First-principles data

Al1 Zr2 in #140, +4.5% strain applied along the [100] axis
functional: DFT-HSE06
N(E) within ~0.2 eV of EF: 0.851 states/eV per atom
strain energy Es: 12.38 meV per atom
applied uniaxial stress (σ > 0 for tension): 4.628 GPa

Al4 N3 P1 in #156, pressure: 3 GPa
functional: DFT-HSE06
calculated band gap: 0.00 eV

Cu1 Fr5 O2 Po1 in #123
functional: N12-SX
calculated band gap: 1.34 eV

CuAlGaS3Br in Cm
functional: DFT-r2SCAN
εs: 7.6

Hf1 O5 Te1 Ti1 Zr1 in #1
functional: r²SCAN+D3(BJ)
hole eff. mass (directional harmonic avg.): 1.190 mₑ

Gd1 H6 Rh1 in #166
functional: DFT-HSE06
hole eff. mass (directional harmonic avg.): 0.241 mₑ
shear modulus (VRH average): 49.77 GPa
Young's modulus E in the Hill approximation: 123.3 GPa
elastic stiffness constant C11: 165.7 GPa
elastic stiffness constant C12: 41.74 GPa
elastic stiffness constant C13: 42.08 GPa

ordered Ga0.5Al0.5Te0.125Se0.875 in #156
functional: r²SCAN+D3(BJ)-ATM
atomic volume: 25.6 Å³ per atom

ordered Cd0.2Hg0.6Zn0.2S0.2Te0.8 in #8
functional: DFT-HSE06
calculated band gap: 0.55 eV

chalcopyrite AgGaSe2 in I-42d, at 1.5 GPa
functional: LAK
calculated band gap: 1.18 eV
measured: AgGaSe2 (chalcopyrite, I-42d) at ambient pressure: band gap 1.8 eV (298 K)

emplectite (CuBiS2), pressure: 4.5 GPa
functional: DFT-HSE06
calculated band gap: 1.25 eV
measured: CuBiS2 (Pnma) at ambient pressure: band gap 1.65 eV

Ca1 Cu1 Zn1 in #74
functional: DFT-PBEsol
resistivity ρ at 300 K: 14.9 micro-ohm cm

Ge2 Lu1 O7 Sc1 in #5, lattice fixed to that of LaScGe2O7
functional: DFT-PBEsol
lowest zone-center optical phonon frequency (negative if imaginary): 73.67 1/cm

Cu1 Rh1 Sc1 Si2 in #119
functional: r²SCAN-L
N(E) within ~0.2 eV of EF: 0.627 states/eV per atom

C4 Si3 Ti1 in #156, under uniaxial strain of +2.4% in the [1-100] direction, other dimensions fixed
functional: DFT-r2SCAN
average nearest-neighbour interatomic distance: 1.914 Å
shortest center-to-vertex distance in the C coordination polyhedron: 1.885 Å
longest C–neighbour distance in the first coordination sphere: 2.082 Å

W2NbIr in P42/mmc
functional: WC
calculated band gap: 0.00 eV

B3 Ga1 N4 in #8
functional: mTASK
hole eff. mass (directional harmonic avg.): 0.770 mₑ